crystal	space group	case	functional	calculated electronic band gap [eV]
SnSTe	C2/m	under biaxial strain of -0.8% in the (100) plane	SCAN+rVV10	0.00
V₃Zn₆AlGa₂	C2/m	-	v2-sregTM	0.00
RhNiP	P4/nmm	-	HSE06 hybrid DFT	0.00
GaBNAs	P3m1	-	HISS	0.94